First-principles data

MgPb3Sn2Se6 in P3m1
functional: HISS
CBM effective mass: 0.22 m_e

KLaGe2O6 in Imm2
functional: r2SCAN+D3(BJ)
remark: doubtful
average ε∞: 4.596
mean long-wavelength refractive index: 2.144